Sc3Co2RhPt6 (C2/m) | PBEsol | volume 14.7 A^3/atom
Ti2GeO6 (#21) | LDA | volume 18.5 A^3/atom
Sc3Ir2Sn (P4/mmm) | r2SCAN+D3(BJ)-ATM | volume 18.6 A^3/atom
BeHgS2 (Pmn21) | HSE06 | volume 19.2 A^3/atom